First-principles data

[GGA-PBEsol] GaIn₃P₂As₂ (Amm2), shear strain of +2.25% between the [100] and [010] directions (remark: doubtful: the differences between the cells may be largely numerical noise or rounding; without LO-TO splitting): highest-frequency Γ mode without LO–TO splitting = 324 cm⁻¹
[r²SCAN] Mg₂Si₂Bi₃Sb (C2) (remark: without LO-TO splitting): highest-frequency Γ mode without LO–TO splitting = 317 cm⁻¹